- WO3 in non-crystalline form, reaction W-O + H2S → W-SH + H-O of one molecule with one W-O bond, before reaction, molecule adjacent to a single bond of length 1.94 Å selected for low TS energy, target W bound to 5 O, departing O bound to 2 W with a bond angle of 105°: r²SCAN+rVV10 (remark: a learned potential made the glass; other bonds change too; its cells are open ones, with large voids) distance between the attacked W and the leaving O 1.97 angstrom, W–S_mol distance at the attacked W 2.70 angstrom, separation between the incoming molecule's S and the transferred H 1.35 angstrom, d(O_leaving–H_transferred) 2.79 angstrom